RPBE run on Ga diffusion in fcc Au (bulk) (remark: the same calculation in r2SCAN missed its lab check) finished: E_m of the Ga–vacancy complex on Au sites = 0.30 eV